According to MACE-MPA-0 (machine-learned potential), SnZrTiKO6 (Cm, No. 8) (remark: doubtful: the cell and its end members may not have kept one structure) has an energy of mixing from KTiSn2O6 and KTiZr2O6 in the Amm2 structure of -35.02 meV/atom.